crystal  symmetry  system  functional  interatomic distance of the most elongated Ga-N neighbor pair at 0% applied shear strain [Å]  interatomic distance of the most elongated Ga-N neighbor pair at 1.4% applied shear strain [Å]  interatomic distance of the most elongated Ga-N neighbor pair at 3.5% applied shear strain [Å]  interatomic distance of the most elongated Ga-N neighbor pair at 7% applied shear strain [Å]  interatomic distance of the most elongated Ga-N neighbor pair at 10.5% applied shear strain [Å]  interatomic distance of the most elongated Ga-N neighbor pair at 14% applied shear strain [Å]
gallium(III) nitride  #186  wurtzite structure, under a constant hydrostatic pressure of 4 GPa, in shear on (0001) along [1-100], other stresses relaxed, stress and strain counted from the hydrostatic state  r²SCAN  1.942  1.943  1.943  1.946  1.951  1.958